First-principles data

Crystal & Functional & Remark & Result \\
\hline
hexagonal BN(0001)/tetragonal AgTaF6(102) stack & r²SCAN+rVV10 with HSE06 band edges & - & band offset VBM(BN) − VBM(AgTaF6) 1.73 eV; band offset CBM(BN) − CBM(AgTaF6) 2.05 eV \\
D03 TaW3 & r²SCAN & - & net magnetization 0.0 μ_B/atom \\
cubic CaTe(100)/orthorhombic Te2SO7(010) stack & r²SCAN+rVV10 with HSE06 band edges & - & band offset VBM(CaTe) − VBM(Te2SO7) 4.55 eV; band offset CBM(CaTe) − CBM(Te2SO7) 1.75 eV \\
orthorhombic perovskite NaMgF3(101)/rhombohedral RbLaO2(10-14) stack & r²SCAN+rVV10 with HSE06 band edges & - & band offset VBM(NaMgF3) − VBM(RbLaO2) -3.46 eV; band offset CBM(NaMgF3) − CBM(RbLaO2) 1.40 eV \\
film of trigonal ZrTe2(0001) on rhombohedral CdCl2(0001) & r²SCAN+rVV10 & this method failed a lab check: work of separation & work of separation 0.252 J m-2 \\
film of rhombohedral NaBiO3(0001) on trigonal BaSb2O6(11-20) & r²SCAN+rVV10 & - & work of separation 0.615 J m-2; smallest cross-interface atomic separation 2.27 Å; interface dipole potential -1.05 eV \\
film of cubic TiW(100) [bcc (100)] on cubic BP(100), lattice match 2 & r²SCAN+rVV10 & - & smallest cross-interface atomic separation 2.37 Å \\
Pm-3m KZnF3(110) on P63mc InN(11-20) & r²SCAN+rVV10 with HSE06 band edges & - & band offset VBM(KZnF3) − VBM(InN) -2.38 eV; band offset CBM(KZnF3) − CBM(InN) 3.31 eV \\